DFT results

Within DFT-HSE06, Hf in an interstitial position (Hf_{i}) in Si (charge +1, spin 3/2, about Td symmetry, nucleus: Si with 4 Si at 2.36 Å, 8.06 Å from the atom with the most spin, mean of 24 alike) (remark: the isotropic part lacks core polarization) is found to have a weakest principal silicon-29 hyperfine coupling of -2.27 MHz, a middle principal silicon-29 HFC value by magnitude of -2.31 MHz and a ²⁹Si A-tensor eigenvalue of greatest magnitude of -2.50 MHz. Within r2SCAN+rVV10 on rescaled rev-vdW-DF2 geometries, Sb in place of one Ti atom 4.5 Å below the Ti(0001) surface (remark: the same calculation in rev-vdW-DF2 missed its lab check on pure metals; magnetic, but relaxed without spin) is found to have a formation energy of substitutional Sb at the Ti site relative to SbH3(g) − 3/2 H2(g) and Ti(s) of -2.92 eV. Within CCSD(T)//ωB97X-D3(BJ), the gas-phase dissociative ionization e⁻ + BMe2(SiCl3) → BMe2⁺ + SiCl3 + 2 e⁻ (remark: not checked against measurements) is found to have a thermodynamic threshold energy at 0 K of 9.94 eV. Within LDA on r2SCAN+rVV10 geometries, a free-standing HfO2 slab (parent phase: polar orthorhombic Pca21, orientation: (101), cation layers: 8) (P ∥ c, 1 HCl(ads) per face, 36 Å² cell) (remark: not checked against measurements) is found to have an E_rel of the parent crystal (reference: bulk monoclinic P21/c) of 48.6 meV per cation. wurtzite AlN doped with 8.33% La on the cation sites (uniform switching path through layered-hexagonal, (0001) film, ε_biax = 0%, one quasirandom Al44La4N48 cell) was studied in DFT-PBEsol (remark: not checked against measurements), where its ΔE_sw (switching barrier) equals 408.5 meV per formula unit, its energy difference between the reversed and initial states at fixed dopant positions equals 0.9 meV per formula unit and its spontaneous polarisation along c, taken as half the switched charge equals 126.1 μC/cm2. Within ωB97X-D3(BJ), the transition state of the gas-phase ligand exchange Pt(MeCp)(CH3)3 + AlH3 → PtH(MeCp)(CH3)2 + AlH2(CH3) (singlet path, step 2 of 2) is found to have a Pt–C distance (bond broken in the reaction) of 2.74 Å, a Pt-C Mayer bond order (bond broken by the reaction) of 0.19, an Al–H distance (bond broken in the reaction) of 1.84 Å, an Al-H Mayer bond order (bond broken by the reaction) of 0.30, a r(Pt–H) for the bond made in the reaction of 1.62 Å and a Mayer bond index of the Pt-H bond that the reaction creates of 0.55. An O atom (bonded to 4 In; 3.98 Å from the defect) at an O vacancy (charge +2; the missing O was bonded to 3 In; nearest metals In at 1.9 Å, In at 2.1 Å, In at 2.6 Å, Zn at 2.9 Å and Zn at 3.3 Å) in amorphous indium zinc oxide with an atomic In:Zn ratio of 1:1 was studied in HSE06 on r2SCAN geometries (remark: such values missed their lab check; a learned potential made the glass), where its ¹⁷O quadrupolar coupling constant C_Q equals 1.56 MHz. the reaction MoOCl3(g) + e⁻ → MoCl3⁻(g) + O(g) was studied in B2GP-PLYP-D3(BJ)//ωB97X-D3(BJ) (remark: not checked against measurements), where its thermodynamic threshold energy at 0 K equals 3.95 eV. An In atom (bonded to 6 O; 3.19 Å from the defect) at interstitial H (charge -1; as a hydroxyl; nearest metals Ga at 2.4 Å, In at 2.5 Å, In at 2.8 Å, In at 3.2 Å and Zn at 3.3 Å) in amorphous InGaZnO4 (cooled at 3 K/ps) was studied in DFT-r2SCAN (remark: such values missed their lab check, which had only other elements; a learned potential made the glass; it may ionize in a larger cell; metals trap two of the electrons, and in HSE06 such forms are almost never as stable as charge +1; includes a lasting rearrangement of the glass; the sign means little, as η is near 1), where its C_Q(¹¹⁵In) equals -125 MHz and its asymmetry parameter η of the electric field gradient tensor equals 0.91. Within scalar-relativistic r2SCAN, an isolated pair of neutral Ti and Re atoms (lowest electronic state found, spin-unrestricted) is found to have a N↑ − N↓ at 0.3 Å separation of 3, a N↑ − N↓ at 0.35 Å separation of 3, a N↑ − N↓ at 0.4 Å separation of 1, a N↑ − N↓ at 0.45 Å separation of 1, a N↑ − N↓ at 0.5 Å separation of 1 and a N↑ − N↓ at 0.6 Å separation of 1. gaseous Zr(OMe)4(NH3) (name: amminetetramethoxozirconium) was studied in ωB97X-D3(BJ), where its shortest Zr–O bond length (central atom to ligand) equals 1.935 Å, its maximum Zr–O distance (central atom to ligand) equals 1.982 Å, its d(Zr–N) equals 2.437 Å, its narrowest N–Zr–O angle equals 80 °, its maximum bond angle θ(N-Zr-O) equals 179 ° and its minimum O-Zr-O angle equals 99 °. Within HSE06 (partly with r2SCAN force constants) + T-matrix and Boltzmann transport, C on As's site in zinc-blende GaAs in F-43m (charge -1, no free-carrier scattering, 1e20 defects/cm³) (remark: the same calculation in r2SCAN missed its lab check on dopants that give free carriers; the defect's scattering is probably a little low) is found to have a lattice thermal conductivity κ_L at 200 K of 48.1 W/m·K, a lattice thermal conductivity κ_L at 400 K of 25.1 W/m·K and a lattice thermal conductivity κ_L at 600 K of 17.0 W/m·K. CH3C(O)CC(CH)O on Ir(211) was studied in r2SCAN+rVV10//rev-vdW-DF2 (remark: the same calculation in rev-vdW-DF2 missed its lab check), where its formation energy E_f with respect to gaseous CH4, H2O and H2 equals 5.01 eV. WO2F2(ads) on Si-terminated WSi2(112), tetragonal phase was studied in rev-vdW-DF2 (remark: this method missed its lab check), where its ΔE_ads (negative for stable adsorption) equals -3.00 eV and its formation energy referenced to solid W and gas-phase HF, H2O and H2 equals -3.76 eV. Substitutional Ti (Ti_{C}) in diamond (C) (defect conc. 1E20/cm³, charge 0) was studied in r2SCAN + T-matrix and Boltzmann transport (remark: this method missed its lab check), where its mean inverse phonon lifetime at 4 THz from defect-induced force-constant changes alone equals 0.33 ns⁻¹, its mean inverse phonon lifetime at 6 THz from defect-induced force-constant changes alone equals 1.8 ns⁻¹, its mean inverse phonon lifetime at 8 THz from defect-induced force-constant changes alone equals 6.2 ns⁻¹, its mean inverse phonon lifetime at 12 THz from defect-induced force-constant changes alone equals 84 ns⁻¹, its mean inverse phonon lifetime at 16 THz from defect-induced force-constant changes alone equals 190 ns⁻¹ and its mean inverse phonon lifetime at 24 THz from defect-induced force-constant changes alone equals 120 ns⁻¹. Within CCSD(T)//ωB97X-D3(BJ), the gas-phase dissociation SiMe(OMe)3 → SiMe(OMe)2 + OCH3 (remark: not checked against measurements) is found to have a ΔE_diss(0 K) of 5.34 eV. Within r2SCAN ΔSCF on r2SCAN+rVV10 geometries, a Cl atom (in Cl3HTa; bonded to Ta; Cl-Ta 2.25 Å) of the adsorbed product of the step O-TaCl4* + SiH4 → O-TaHCl3* + SiH3Cl (earlier: TaCl5 binds at O-H and loses Cl as HCl) on (101)-oriented α-cristobalite SiO2 with a single-silanol surface concentration of 4.9 × 10¹⁴ cm⁻² (surface coverage 0.61 nm⁻²) (remark: its lab check passed, but had no case like this; the product may have lower forms) is found to have a Cl 2p3/2 BE (vs. E_vac of the adsorbate-free surface, one-point calibration to experiment) of 205.68 eV. Within rev-vdW-DF2, the reaction Al(CH3CH(CH2)CH3)F2* → Al(CH3CH(CH2)CH3)F* + F* on Al-terminated RuAl(100) (remark: this method missed its lab check) is found to have a reaction barrier measured from the adsorbed reactant of 1.05 eV and a transition-state energy relative to the gas-phase reactant of -1.53 eV. Within RPBE on r2SCAN geometries, a Cu atom occupying a Ru lattice site (Cu_{Ru}) in RuTi in Pm-3m (remark: not checked against measurements) is found to have a Cu impurity formation energy, referenced to bulk Cu and bulk Ru of 1.56 eV. atomic F adlayer on Al-terminated Al3Ti(110) (slab cell with a surface area of 1.4 nm²) was studied in rev-vdW-DF2 (remark: not checked against measurements; lies above a mixture of thinner and denser layers in rev-vdW-DF2), where its average formation energy per adsorbed species at 2.1 per square nanometre, relative to F2 in the gas phase equals -4.28 eV and its average formation energy per adsorbed species at 4.3 per square nanometre, relative to F2 in the gas phase equals -4.29 eV. aqueous Si–F bond cleavage in Si(OH)3-F by H2O with the assistance of HF (microsolvated by 3 extra waters, 1 mol/L etchant, associative route) was studied in LC-ωPBE-D3(BJ)/SMD//B3LYP-D4 (remark: this method missed its lab check), where its free energy of activation ΔG_act (25 °C, max. rise from reactants or any prior minimum) equals 76.3 kJ mol⁻¹ and its log10(k_Eyring/s⁻¹) per bond at 25 °C with 1 mol/L etchant equals -0.6. the gas-phase reaction Al(NH2)3 → Al(NH2)2 + NH2 was studied in ωB97M-V//PBE0-D3(BJ) (remark: not checked against measurements; a structure keeps a stray imaginary mode), where its DH_298 (bond dissociation enthalpy) equals 459.1 kJ mol⁻¹, its ΔG_rxn at 298 K and 1 bar equals 410 kJ mol⁻¹, its ΔG_rxn at 500 K and 1 bar equals 377 kJ mol⁻¹ and its ΔG_rxn at 700 K and 1 bar equals 345 kJ mol⁻¹. Within DFT-PBEsol, the hop of a host Al atom into an adjacent Al vacancy in Al3Ir in P63/mmc (diffusion step of 2.64 Å between crystallographically equivalent Al sites, Wyckoff position 4f, displacement 0, 0, 0.34 in lattice coordinates) (remark: not checked against measurements; the lattice has imaginary phonons in one or more functionals; sensitive to the k-points) is found to have a forward hop barrier of 0.56 eV. Within rev-vdW-DF2, atomic fluorine adsorbed on the Ni–Si-terminated (111) surface of NiSi (axes b < a < c, the most weakly bound atom of an adsorbed layer of 5.2 F atoms/nm² (4 per cell), with the others left on the surface, most stable site) is found to have a maximum host-atom displacement induced by all F atoms in the cell of 0.30 Å and a substrate distortion energy E_dist per cell from all fluorine atoms combined of 0.56 eV. gaseous Pd(allyl) (name: (allyl)palladium) was studied in B2GP-PLYP-D3(BJ)//ωB97X-D3(BJ) (remark: not checked against measurements), where its IE_v equals 6.34 eV, its adiabatic ionisation energy equals 6.23 eV, its electron affinity (adiabatic, anion rearranged) equals 1.05 eV and its anion vertical detachment energy (after anion rearrangement) equals 1.40 eV. a Ga vacancy near the interface of Al2O3 on GaN(0001) (1.6 Å into the GaN from interface 2, the N face, (000-1), of GaN against Al2O3, at a site bonded to 4 N) was studied in DFT-r2SCAN (remark: one site in one model; the defect moves or rebonds away from this site; the same calculation in HSE06 missed its lab check), where its thermodynamic charge transition level ε(+3/+2) referenced to the GaN valence band maximum equals 0.45 eV and its thermodynamic charge transition level ε(+2/-1) referenced to the GaN valence band maximum equals 0.79 eV. Within r2SCAN ΔSCF, the nearest metal to an H on metal at an O vacancy holding one H (charge -1; with two electrons trapped on metals) in non-crystalline In–Ga–Zn oxide with [In]:[Ga]:[Zn] = 4:2:3 (remark: not checked against measurements; a learned potential made the glass; most sites may ionize in a larger cell; most sites are probably less stable than at charge +1) is found to have a site-to-site variation (1σ) in the Zn 2p core-level shift across the 5 sites where the atom in question is Zn of 0.20 eV. the gas-phase protolysis SiH3N(CH3)2 + HCOOH → SiH2(N(CH3)2)(OCHO) + H2 was studied in ωB97X-D3(BJ), where its newly formed Si–O bond distance in product 1 equals 1.71 Å, its Mayer bond order of the new Si-O bond in the first product equals 0.99, its Hirshfeld atomic charge of silicon in product 1 equals 0.42 e, its interatomic distance for the second product's new H-H bond equals 0.76 Å and its Mayer bond order (MBO) of the H–H bond formed in the second product equals 1.00. Within r2SCAN + T-matrix and Boltzmann transport, an Ag atom occupying an In lattice site (Ag_{In}) in c-In2O3 (In position of site symmetry C2, charge state 0, defect density 1E20/cm³) (remark: this method missed its lab check; the change in the bonds probably reaches beyond the atoms calculated) is found to have a decrease in the lattice contribution to the thermal conductivity at 300 K of 5.2 % and an additional thermal resistivity at 300 K of 4.1 m K/kW. The reaction Si-O + NH3 → Si-NH2 + H-O of one molecule with one Si-O bond in organosilica glass (SiCOH) with Si:CH3 = 3:2 (model composition Si27C18O45H54) (a single typical 1.61 Å bond between the attacked Si (bound to 4 O) and the leaving O (bound to 2 Si, bond angle 145°)) was studied in r2SCAN+rVV10 (remark: this method missed its lab check on reaction energies; the glass is a bond-switching model), where its Δ_rG at 25 °C and gas partial pressures of 1 bar each equals 1.17 eV, its Δ_rG at 400 °C and gas partial pressures of 1 bar each equals 1.77 eV and its Δ_rG at 900 °C and gas partial pressures of 1 bar each equals 2.52 eV. Within scalar-relativistic r2SCAN, a two-atom system of uncharged K and Cu in free space (lowest-energy electronic solution found, classical scattering integral over the repulsive part of the pair potential, K impact on Cu at rest, energy as E_lab) (remark: not checked against measurements) is found to have a nuclear stopping cross section at 162 eV of 242 eV Å², a nuclear stopping cross section at 485 eV of 430 eV Å², a nuclear stopping cross section at 1615 eV of 765 eV Å² and a nuclear stopping cross section at 4846 eV of 1120 eV Å². Within DFT (LDA), perovskite SrTiO3 with 4 Ca for Sr in 8 formula units (one quasi-random cell, (111) film at 0% biaxial strain, space group P1, pseudocubic axes a ≤ b ≤ c) (remark: not checked against measurements) is found to have an a of 3.811 Å, a cell length b of 3.814 Å, a c of 3.842 Å and a formula-unit volume of 55.84 Å³.